In2SiS in P-4m2; AFQMC; cohesive energy 3.454 eV/atom
GaAl2Sb3 in Cc, no. 9, B on the Ga site (BGa), 1/6 substitution; HSE06; computed max. energy gap near EF 1.408 eV; computed energy gap between occupied and unoccupied states 1.408 eV
chalcopyrite ZnSnAs2, Cd on the Zn site (CdZn), 1/8 substitution; evGW@r²SCAN; computed max. energy gap near EF 0.478 eV; computed energy gap between occupied and unoccupied states 0.478 eV [measured: undoped ZnSnAs2 (chalcopyrite, I-42d): band gap = 0.73 eV (at Γ)]
Au3In2Bi2 in C2/m, no. 12, (001) facet, 17.2 Å slab; HSE12s; computed band gap 0.00 eV
Ti3WNi2 in P4/mmm, no. 123, (110) facet, 6.6 Å slab; r2SCAN; DOS near EF (about ±0.2 eV) 1.230 states/eV per atom
Ga7Te10 in R32, no. 155, Fe on the Te site (FeTe) (site 1 of 5), 1/20 substitution; HSE06; computed max. energy gap near EF 0.967 eV; computed energy gap between occupied and unoccupied states 0.967 eV; total magnetic moment per cell 2 μ_B; maximum site-projected spin moment 2.856 μ_B
LaYCu2O4 in P-3m1, no. 164, (11-20) facet, 7.3 Å slab; r2SCAN; computed lowest direct bandgap 2.352 eV
Li2Cu2TiS4 in I-42m, no. 121, neutral vacancy on the Cu sublattice (VCu), 36 atoms per supercell, pure elements as reference; vdW-DF-C09 (remark: doubtful: it includes the strain energy of another functional's geometry); ΔEf 1.26 eV
Fe2RhAu5Al4 in I4/mmm, no. 139; PBEsol (remark: doubtful: the cell and its end members may not have kept one structure); alloy formation enthalpy from the P4/mmm parent compounds FeRh3Al2 and FeAu3Al2 -24.11 meV per atom
SiGe in R3, no. 146, neutral Ge-on-Si antisite defect (GeSi) (next to 4 Ge), simulation box of 32 atoms; LDA; computed energy gap between occupied and unoccupied states 0.000 eV
In2MnZr2S6 in C2/m, no. 12, (010) facet, 10.9 Å slab; r²SCAN+rVV10 (remark: not the ground state); maximum site-projected spin moment 4.340 μ_B
BaFeSi3 in I4mm; MACE-MPA-0 (machine-learned potential); heat of formation -0.25 eV/atom
SrSbS2I in P21/m, no. 11, (010) facet, 13.1 Å slab; PBEsol; mean NN distance 2.680 Å; film thickness measured between the outermost atomic centers 10.85 Å; shortest nearest-neighbor distance 2.399 Å
Nb4Ir3Rh in Pmmm, no. 47, neutral vacancy on the Ir sublattice (VIr) (next to 4 Ir and 8 Nb), simulation box of 32 atoms; r²SCAN+SOC; DOS near EF (about ±0.4 eV) 0.824 states/eV per atom
Al3As2Sb in Pmn21, Zn substituting for Al (next to 4 As), 4.17% Zn; HSE06; computed max. energy gap near EF 1.272 eV; computed energy gap between occupied and unoccupied states 0.000 eV
Ca3FeN3 in Cmcm, no. 63; PBEsol (remark: without LO-TO splitting); ω_max(Γ) 707 cm-1